BaP<sub>2</sub>Sn<sub>2</sub> (#194) (NM calculation) was studied in DFT (r2SCAN), where its ΔE<sub>f</sub> equals -0.6 eV atom⁻¹.
Within DFT-PBE, Mn<sub>5</sub>Rb<sub>2</sub>Te<sub>6</sub> (#44) is found to have a ΔE<sub>f</sub> of -0.4 eV atom⁻¹.